At the PBEsol ΔSCF on r2SCAN+rVV10 geometries level, a surface Si atom (bonded to 3 Co and Si, and to N of the adsorbate; 0.1 Å above the adsorbate-free surface's top heavy atom) beside intact adsorbed HfCp(NMe2)3 on bare CoSi2(111), ending in a Si-Co-Si trilayer (coverage 0.91 per nm²) (remark: its lab check passed, but had no case like this) shows a Si 2p3/2 binding energy (referenced to the Fermi level, calibrated to one measured line) of 99.56 eV and a Si 2p3/2 CLS relative to the substrate component of -0.02 eV.
At the r2SCAN ΔSCF on r2SCAN+rVV10 geometries level, a surface Si atom (bonded to H and 2 Si, and to F of the adsorbate; 1.5 Å below the adsorbate-free surface's top heavy atom) beside reacted F2 (split into 2 × F (on Si)) on Si(100)-(2×1), with one OH and one H on each dimer, and every OH on the same side of the row (coverage 0.85 per nm²) (remark: other products may be lower) shows a Si 2p3/2 core-electron binding energy (CEBE) from the adsorbate-free substrate's vacuum level on a scale anchored to one measured line of 104.90 eV, a Si 2p3/2 CLS relative to the substrate component of 1.33 eV, an initial-state part of BE(Si 2p3/2) − BE(substrate Si 2p3/2) of 0.66 eV and a screening component of the substrate-referenced silicon 2p3/2 binding-energy shift of 0.67 eV.
At the PBEsol ΔSCF on r2SCAN+rVV10 geometries level, a surface Si atom (bonded to 3 O, and to F of the adsorbate; 1.7 Å below the adsorbate-free surface's top heavy atom) beside reacted XeF2 (split into FXe (on O) and F (on Si)) on amorphous SiO<sub>2</sub> surface at a coverage of 4.1 OH per nm² (coverage = 0.69/nm2) (remark: its lab check passed, but had no case like this; one small patch, and a learned potential made the glass; the surface is metastable, as it has a lower form; other products may be lower) shows a Si 2p3/2 core-electron binding energy (CEBE) from the adsorbate-free substrate's vacuum level on a scale anchored to one measured line of 109.20 eV and a Si 2p3/2 CLS relative to the substrate component of 0.61 eV.
At the PBEsol ΔSCF on r2SCAN+rVV10 geometries level, a surface Si atom (bonded to 4 Ni and Si, and to C and Co of the adsorbate; 0.1 Å above the adsorbate-free surface's top heavy atom) beside intact adsorbed CoCp(CO)2 on bare NiSi (010) substrate (Pnma axes, b < a, c) (coverage = 0.89/nm2) (remark: its lab check passed, but had no case like this; the thin slab distorts; the surface is metastable, as it has a lower form; partly dissociated, with a bond stretched by over 18%; a bond of the surface opens) shows a Si 2p3/2 binding energy (referenced to the Fermi level, calibrated to one measured line) of 99.58 eV and a Si 2p3/2 CLS relative to the substrate component of -0.19 eV.
At the PBEsol ΔSCF on r2SCAN+rVV10 geometries level, a surface Si atom (bonded to 3 N, and to C of the adsorbate; 0.5 Å above the adsorbate-free surface's top heavy atom) beside reacted AlMe2Cl (split into CH3Al (on N), CH3 (on Si) and Cl (on Si)) on pristine (10-10) facet of β-phase Si<sub>3</sub>N<sub>4</sub> (coverage = 0.76/nm2) (remark: its lab check passed, but had no case like this; other products may be lower) shows a Si 2p3/2 core-electron binding energy (CEBE) from the adsorbate-free substrate's vacuum level on a scale anchored to one measured line of 107.43 eV and a Si 2p3/2 CLS relative to the substrate component of 0.15 eV.